NbAs2 (niobium diarsenide) in C2/m, monoclinic, W on the Nb site (W_Nb), on 1 of 16 sublattice sites / PBEsol / calculated energy of the lowest unoccupied state relative to the highest occupied state 0.000 eV
Li2CuO2 in C2/m, Se substituting for O, 1 in 12 / r2SCAN / total spin moment per cell 5.995 μB / largest atomic spin magnetic moment 0.643 μB